Q: What does HISS + one-dimensional multiphonon theory with HSE06 coupling give for Pt on Si's site next to interstitial Si in diamond cubic Si [Fd-3m] (net spin 1 μB at charge +1 and 0 μB at charge 0) (remark: it has rearranged away from the named sites; from an extrapolated curve; near or past the s-wave limit, so it only shows fast capture; such values missed their lab check badly, and real capture can be far faster)?
A: The σ_p (direct multiphonon, 300 K, q = 0) is 2.5e-13 cm².

Task: estimate the r2SCAN + one-dimensional multiphonon theory with HSE06 coupling result for Fe_Ga-H_i in wurtzite GaN (μ_tot(q = +1) = 5 μB, μ_tot(q = 0) = 4 μB, q = 0 in a metastable atomic configuration) (remark: the carrier changes its orbital on the way; other routes probably dominate; depends on where the coupling is taken; such values missed their lab check badly, and real capture can be far faster).
Answer: σ_p (direct multiphonon, 300 K, q = 0) 9.6e-19 cm²

Q: What does DD-r2SCAN + one-dimensional multiphonon theory with HSE06 coupling give for a Li_Al center in α-Al2O3 (total magnetic moment 0 μB for q = 0 and 1 μB for q = -1) (remark: a lower electronic state was found; one vibration describes it poorly; other routes probably dominate; such values missed their lab check badly, and real capture can be far faster)?
A: The σ_p (direct multiphonon, 300 K, q = -1) is 1.7e-19 cm².

Q: What does HISS + one-dimensional multiphonon theory with HSE06 coupling give for Al_Hf-Al_Hf in monoclinic HfO2 [P21/c] (μ_tot(q = -1) = 1 μB, μ_tot(q = -2) = 0 μB, q = -1 in a metastable atomic configuration) (remark: one charge is never the lowest (negative U); the host also self-traps holes; from an extrapolated curve; other routes probably dominate; such values missed their lab check badly, and real capture can be far faster)?
A: The σ_p (direct multiphonon, 300 K, q = -2) is 6.8e-16 cm².

Task: estimate the r2SCAN + one-dimensional multiphonon theory with HSE06 coupling result for C on N's site next to a vacancy of N in beta-Si3N4 [P63/m] (on the N site with 3 Si neighbours at a mean 1.73 Å and the N site with 3 Si neighbours at a mean 1.74 Å, net spin 0 μB at charge 0 and 1 μB at charge -1) (remark: from an extrapolated curve; such values missed their lab check badly, and real capture can be far faster).
Answer: σ_n(T = 300 K) for direct multiphonon capture of an electron at a defect of charge 0 5.3e-16 cm²

Task: estimate the HISS + one-dimensional multiphonon theory with HSE06 coupling result for B_C-V_C in 4H-SiC (both on k sites of C, spin moment 0 μB in charge state +1 and 1 μB in charge state 0) (remark: the carrier changes its orbital on the way; such values missed their lab check badly, and real capture can be far faster).
Answer: σ_p (direct multiphonon, 300 K, q = 0) 5.3e-22 cm²

Task: estimate the HISS + one-dimensional multiphonon theory with HSE06 coupling result for a vacancy of O next to interstitial H in HfZrO4 [Pc] (on the O site with 2 Hf + 1 Zr neighbours at a mean 2.11 Å, net spin 1 μB at charge +2 and 0 μB at charge +1, in a metastable form at charge +1) (remark: one charge is never the lowest (negative U); the pair isn't bound at some charges; other routes probably dominate; such values missed their lab check badly, and real capture can be far faster).
Answer: σ_n(T = 300 K) for direct multiphonon capture of an electron at a defect of charge +2 2.8e-15 cm²

Q: What does HSE06 + one-dimensional multiphonon theory give for Si_Ga-V_In in InGaZnO4 [P2/m] (ordered-cation cell, In site, coordination number 6 (O), d_avg = 2.19 Å, M = 1 μB (q = -1), M = 0 μB (q = -2)) (remark: from an extrapolated curve; near or past the s-wave limit, so it only shows fast capture; such values missed their lab check badly, and real capture can be far faster)?
A: The σ_p (direct multiphonon, 300 K, q = -2) is 1.5e-13 cm², the σ_p (direct multiphonon, 150 K, q = -2) is 3e-13 cm², the σ_p (direct multiphonon, 450 K, q = -2) is 1e-13 cm², the hole capture coefficient C_p at 300 K by direct multiphonon capture, initial charge state -2 is 1.3e-06 cm³/s and the activation energy of the hole capture cross section near 300 K for charge state -2 is -0.03 eV.

Task: estimate the HISS + one-dimensional multiphonon theory with HSE06 coupling result for F_i-H_i in cubic In2O3 (total magnetic moment 1 μB for q = +1 and 0 μB for q = 0) (remark: the host also self-traps holes; from an extrapolated curve; such values missed their lab check badly, and real capture can be far faster).
Answer: σ_p (direct multiphonon, 300 K, q = 0) 2.4e-15 cm²

Q: What does DD-r2SCAN + one-dimensional multiphonon theory with HSE06 coupling give for Zr on Ga's site next to a vacancy of O in beta-Ga2O3 [C2/m] (on the Ga site with 6 O neighbours at a mean 2.00 Å and the O site with 4 Ga neighbours at a mean 2.01 Å, net spin 1 μB at charge +2 and 0 μB at charge +1, in a metastable form at charge +2 and +1) (remark: one charge is never the lowest (negative U); the pair isn't bound at some charges; from an extrapolated curve; such values missed their lab check badly, and real capture can be far faster)?
A: The σ_n(T = 300 K) for direct multiphonon capture of an electron at a defect of charge +2 is 1.5e-15 cm².